Computed values

We ran SOGGA11 on V4AgCuC2 (space group P-6m2) and found that its near-Fermi-level density of states (DOS, window half-width ≈ 0.2 eV) is 0.793 states/eV per atom.